hydroxylated monoclinic ZrO2(-111), with 4.5 bridging OH per nm², C atom (bonded to O and Ru; one of 3 alike) of intact adsorbed tricarbonyl(1,3-cyclohexadiene)ruthenium, coverage 0.75 per nm² | PBEsol ΔSCF on r²SCAN+rVV10 geometries (remark: not checked against measurements) | core-level C 1s binding-energy shift (relative to C bonded to O and Ru in gaseous Ru(chd)(CO)3) -0.62 eV